First-principles data

## β-Si3N4(0001) with 6.0 NH2 and 6.0 NH per nm², etch step (*N)2(*NH)Zr(NH2) + HF(g) → (*N)2(*NH)ZrF + NH3(g) (HF replacing NH2; Zr in place of the reacting Si atom; the site also has a dative bond to *NH), 1.50 nm² cell
HSE06-D3(BJ)//r²SCAN+rVV10 with a ωB97M-V cluster correction results
remark: r2SCAN+rVV10 missed its lab check on barriers; a barrierless path may exist; a higher saddle may lie on the way; the saddle covers only a later part of the step; the saddle may be that of another motion
activation barrier with respect to the path's initial configuration: 0.31 eV
energy of the transition state with respect to the infinitely separated reactants: -1.59 eV
overall E$_a$ (max. rise from any state to a later one, incl. desorption): 0.52 eV

## α-cristobalite SiO2(101) with 4.9 single silanols per nm², reaction O-H* + Hf(MeCp)2Me(OMe) → O-Hf(MeCp)2(OMe)* + CH4 (first ligand exchange), 1.63 nm² cell
rev-vdW-DF2//r²SCAN+rVV10 results
remark: r2SCAN+rVV10 missed its lab check on barriers; a higher saddle may lie on the way
barrier height referenced to the adsorbed state: 0.94 eV
E$_{TS}$ − E(separated reactants): -0.10 eV
E$_b$,rev referenced to the adsorbed products: 2.27 eV
effective energy barrier including the desorption step (largest climb from any state to any later state): 0.94 eV

## Si(111) capped by a monolayer of Cl, one on each topmost Si, etch step H(g) → H (on its neighbour Si), with none of the surface's bonds parted (the first reaction of H• near the Si-Si back bond of (*Si)3SiCl), 1.15 nm² cell
RPBE//r²SCAN+rVV10 results
remark: r2SCAN+rVV10 missed its lab check on barriers; another bond may react more easily; semilocal DFT tends to lower or remove radicals' barriers; the saddle may be that of another motion
E(TS) − E(adsorbed state): 0.37 eV
E$_{TS}$ − E$_{separated}$ reactants: 0.44 eV
activation energy of the reverse reaction: 0.64 eV
overall energy barrier (largest energy rise from any state to any later state): 0.44 eV

## 4H-SiC(0001) covered with H, reaction AlCH3(g) + H* → AlH(CH3)* (insertion in a surface bond) at a surface Si atom, 0.98 nm² cell
ωB97M-V//r²SCAN+rVV10 with a CCSD(T) cluster correction results
remark: not checked against measurements
barrier height referenced to the adsorbed state: 0.70 eV
E$_{TS}$ − E(separated reactants): 0.46 eV
reverse activation energy from an intermediate: 1.74 eV
overall activation energy, largest rise from any state to a later one: 0.70 eV

## hydroxyl-terminated α-Al$_2$O$_3$(0001), 15.3 bridging OH per nm², reaction O-H* + SiMe3(NMe2) → O-SiMe3* + HNMe2 (first ligand exchange), 1.37 nm² cell
rev-vdW-DF2//r²SCAN+rVV10 results
remark: r2SCAN+rVV10 missed its lab check on barriers; a higher saddle may lie on the way; a lower path may exist; no saddle was found; the by-product is still bonded
barrier height referenced to the adsorbed state: 2.01 eV

## Si(001)-(2×1)-Cl surface, reaction P(SiH3)3(g) + Cl* → P(SiH3)2* + SiH3Cl(g) (exchange with a surface group; the two bonds swap partners) at a surface Ge atom next to Ge, 2.36 nm² cell
HSE06-D3(BJ)//r²SCAN+rVV10 results
remark: not checked against measurements
barrier height referenced to the adsorbed state: 0.79 eV
E$_{TS}$ − E(separated reactants): 0.35 eV
E$_b$,rev referenced to the adsorbed products: 0.57 eV

## fluorinated monoclinic HfO2(-111), with 18.3 F per nm², ligand transfer F* + SiHCl(CH3)2 → Cl* + SiHF(CH3)2, which hands Cl to a top Hf atom (originally bonded to 5 F and 3 O), 1.31 nm² cell
ωB97M-V//r²SCAN+rVV10 results
remark: r2SCAN+rVV10 missed its lab check on barriers; a lower path may exist; the starting site has a lower form; the surface is metastable, as it has a lower form
E(TS) − E(adsorbed state): 1.62 eV
E$_{TS}$ − E$_{separated}$ reactants: 0.96 eV
reverse barrier height referenced to the adsorbed products: 0.52 eV

## non-crystalline InGaZnO$_4$, reaction In-O + H2O → In-OH + H-O of one molecule with one In-O bond, at the bond with the lowest transition state found
rev-vdW-DF2 on r²SCAN+rVV10 geometries results
remark: barely checked against measurements; a learned potential made the glass; probably about 0.2 eV too low, to judge by coupled cluster on molecules; the search is unsure in glasses with a metal; the molecule may have easier ways to react; the attacked bond doesn't fully break; includes the molecule's move from another atom, where it may react more easily
barrier height from the molecule's lowest-energy configuration adjacent to the bond: 0.09 eV

## Ge(100)-(2×1):H with one H per dimer atom, reaction Ge-H* + SiH3Cl → Ge-SiH3* + HCl, 1.28 nm² cell
ωB97M-V//r²SCAN+rVV10 results
remark: r2SCAN+rVV10 missed its lab check on barriers
surface reaction barrier starting from the adsorbed state: 1.91 eV
energy of the transition state with respect to the separated reactants: 1.56 eV

## amorphous TiO$_2$ surface with an OH density of 4.1 nm⁻², reaction C4H9S* + H2 → BuSH + H* at a full inhibitor layer of butanethiol (bound by BuSH + OH* → C4H9S* + H2O; 2.7 per nm²), 1.46 nm² cell
HSE06-D3(BJ)//r²SCAN+rVV10 results
remark: r2SCAN+rVV10 missed its lab check on layers' densities and losses; one patch of a glass that a learned potential made
surface reaction barrier starting from the adsorbed state: 0.93 eV
energy of the transition state with respect to the separated reactants: 0.81 eV
reaction energy with the products still adsorbed, referenced to the separated reactants: 0.61 eV
ΔE, separated reactants → separated products: 1.81 eV
desorption energy of the gaseous by-product: 1.21 eV

## pristine W(110), reaction C4H12NSi* + H2O → C4H13NOSi + H* at a full inhibitor layer of bis(dimethylamino)dimethylsilane (bound by SiMe2(NMe2)2 → SiC4H12N* + C2H6N*; 1.3 per nm²), 1.48 nm² cell
r²SCAN+rVV10 results
remark: this method missed its lab check on layers' densities and losses
surface reaction barrier starting from the adsorbed state: 0.28 eV
energy of the transition state with respect to the separated reactants: -0.08 eV
largest local barrier along the path, from an on-path minimum: 0.71 eV
reaction energy with the products still adsorbed, referenced to the separated reactants: -1.02 eV
ΔE, separated reactants → separated products: 0.48 eV
desorption energy of the gaseous by-product: 1.50 eV

## amorphous MoO$_3$ with 4.1 OH/nm² (model of the native oxide on Mo), reaction Ru(C6H6)(chd) → Ru(C6H6)* + chd (Ru(C6H6)(chd) = (benzene)(1,3-cyclohexadiene)ruthenium), 1.46 nm² cell
rev-vdW-DF2//r²SCAN+rVV10 results
remark: r2SCAN+rVV10 missed its lab check on barriers; a lower path may exist; from a constrained structure, not a true saddle; one patch of a glass that a learned potential made
surface reaction barrier starting from the adsorbed state: 1.72 eV
energy of the transition state with respect to the separated reactants: 0.26 eV